Calculated properties

With HSE06 (relaxed in HSE06), we obtain for interstitial H in loosely packed, low-density amorphous InGaZnO<sub>4</sub> (5.24 g/cm³) (sample #5 (168 atoms), Fermi level at the CBM, relative to ½H<sub>2</sub>) (remark: a learned potential made the glass; not checked against measurements) a minimum formation energy among the sites for charge +1 of -0.86 eV, a defect formation energy at the lowest-energy site (q = -1, only the hydride counted for q = -1) of 0.44 eV and a formation energy at the energetically preferred site for a hydroxyl beside a pair of trapped electrons, net charge -1 of -0.11 eV.